Calculated properties

Calculations on an O atom (bonded to 2 In and 1 Ga; 3.42 Å from the defect) at an O vacancy (charge 0; the missing O was bonded to 1 In, 1 Ga and 1 Zn; nearest metals Ga at 1.6 Å, In at 2.4 Å, Zn at 2.5 Å, Zn at 2.8 Å and In at 3.0 Å) in a-InGaZnO₄ model prepared by cooling at 270 K/ps with HSE06 on r2SCAN geometries (remark: such values missed their lab check; a learned potential made the glass; it may ionize in a larger cell) yield a C_Q (e²qQ/h) of ¹⁷O of 5.71 MHz.
Calculations on an O atom (bonded to 1 In, 1 Ga and 1 Zn; to 2 In and 1 Ga without the defect; 4.00 Å from the defect) at an O vacancy holding one H (charge -1; as H on metal; the missing O was bonded to 2 In, 1 Ga and 1 Zn; nearest metals Zn at 1.8 Å, In at 1.8 Å, Zn at 2.5 Å, In at 2.7 Å and In at 3.5 Å) in a-In–Ga–Zn–O with cation ratio In:Ga:Zn = 4:1:1 with DFT (r2SCAN) (remark: such values missed their lab check; a learned potential made the glass; it may ionize in a larger cell; metals trap two of the electrons, and in HSE06 such forms are almost never as stable as charge +1) yield a C_Q (e²qQ/h) of ¹⁷O of 4.93 MHz and a quadrupolar asymmetry parameter η_Q of 0.53.